First-principles data

We ran PBE on Sb-site Pb (Pb$_{Sb}$) in half-Heusler ScNiSb (1 out of 8) and found that its substitution energy E$_{sub}$ is 1.5 eV.

We ran PET-MAD-S 1.6 (machine-learned potential) on W-site Ta (Ta$_{W}$) in NbW$_2$CN$_2$ (P$\bar{6}$m2) (biaxially strained by -2.4% in the ordered crystal's own (0001) plane, 1 out of 8) and found that its substitution energy E$_{sub}$ is -1.6 eV.

We ran r²SCAN on Bi substituting for Hf in Mg2GeHfO6 (R3) (1 in 4) (remark: doubtful) and found that its substitution energy E$_{sub}$ is 8.6 eV.

We ran r2SCAN+D3(BJ) on a substitutional Bi dopant (Bi$_{Se}$) in Se (P3$_1$21) (1 out of 27) (remark: doubtful: it includes the strain energy of another functional's geometry) and found that its substitution energy E$_{sub}$ is 0.1 eV.

When N substituting for S in SnPtSSe3 (P3m1) (1 in 4) is calculated with PBE+D3(BJ), the substitution energy E$_{sub}$ is 2.4 eV.

We ran rSCAN on S-site Br (Br$_{S}$) in LiGaS$_2$ (P$\bar{3}$m1) (1 out of 18) (remark: doubtful: it includes the strain energy of another functional's geometry) and found that its substitution energy E$_{sub}$ is 0.5 eV.

When S substituting for Se in Cu2ZnSnSe4 (I-42m) (1 in 16) is calculated with MACE-MPA-0 (machine-learned potential), the substitution energy E$_{sub}$ is -0.1 eV.

When Ga-site Mg (Mg$_{Ga}$) (site 2 of 2) in InGaAlAs$_3$ (Cm) (1 out of 6) is calculated with LDA, the substitution energy E$_{sub}$ is 0.3 eV.

We ran PET-OMAD-S (machine-learned potential) on Ge-site Sb (Sb$_{Ge}$) in B20 RuGe (1 out of 16) and found that its substitution energy E$_{sub}$ is 0.9 eV.

We ran r²SCAN on C-site N (N$_{C}$) in Si$_2$GeC (P6$_3$mc) (1 out of 8) and found that its substitution energy E$_{sub}$ is 0.2 eV.

When Sn substituting for Zr in rock-salt ZrN (Fm-3m) (1 in 16) is calculated with PET-MAD-S 1.6 (machine-learned potential), the substitution energy E$_{sub}$ is 5.7 eV.

We ran PBEsol on Sn-site Bi (Bi$_{Sn}$) in AgCuNiSn (F$\bar{4}$3m) (1 out of 8) and found that its substitution energy E$_{sub}$ is 1.0 eV.

We ran PBE on Sb substituting for Te (3-fold site) in SnGe2SeTe2 (P3m1) (1 in 8) and found that its substitution energy E$_{sub}$ is 0.7 eV.

When N substituting for C (site 2 of 2) in W2C (P-31m) (1 in 9) is calculated with LDA (remark: doubtful: it includes the strain energy of another functional's geometry), the substitution energy E$_{sub}$ is -1.0 eV.

When C-site B (B$_{C}$) (next to 4 Hf and 2 Ti) in Hf$_3$TiC$_4$ (Pm$\bar{3}$m) (1 out of 16) is calculated with PET-MAD-S 1.6 (machine-learned potential), the substitution energy E$_{sub}$ is 1.3 eV.

We ran PBE on Mo-site Nb (Nb$_{Mo}$) in WMoO$_6$ (P4mm) (1 out of 4) and found that its substitution energy E$_{sub}$ is -0.9 eV.

When Ga-site Si (Si$_{Ga}$) (site 2 of 5) in Ga$_5$Al$_3$N$_8$ (P3m1) (1 out of 15) is calculated with PBE, the substitution energy E$_{sub}$ is 0.3 eV.

When Zr-site Ti (Ti$_{Zr}$) (site 2 of 2) in HfZrH$_4$ (Imma) (1 out of 4) is calculated with PBE (remark: doubtful: it includes the strain energy of another functional's geometry), the substitution energy E$_{sub}$ is 0.4 eV.

We ran LDA on Sb-site Sn (Sn$_{Sb}$) in La$_2$Sb (I4/mmm) (1 out of 10) and found that its substitution energy E$_{sub}$ is 1.0 eV.

We ran PET-MAD-S 1.6 (machine-learned potential) on Ti-site Nb (Nb$_{Ti}$) in h-TiAl$_2$ (1 out of 12) and found that its substitution energy E$_{sub}$ is 0.2 eV.

We ran PBE on Hf-site Ta (Ta$_{Hf}$) in BaHfAl$_4$ (F$\bar{4}$3m) (1 out of 4) and found that its substitution energy E$_{sub}$ is 1.4 eV.

We ran PBEsol on C-site O (O$_{C}$) in CrMoCN (P$\bar{6}$m2) (1 out of 8) and found that its substitution energy E$_{sub}$ is -2.1 eV.

When Sb substituting for Te (next to 3 Ti) in HfTiSe2Te2 (P3m1) (1 in 8) is calculated with r2SCAN+rVV10 (remark: doubtful: it includes the strain energy of another functional's geometry), the substitution energy E$_{sub}$ is 1.3 eV.

When Si-site Al (Al$_{Si}$) in ZnSiN$_2$ (R3m) (biaxially strained by -1.6% in the ordered crystal's own (0001) plane, 1 out of 7) is calculated with r²SCAN (remark: doubtful: it includes the strain energy of another functional's geometry), the substitution energy E$_{sub}$ is -0.9 eV.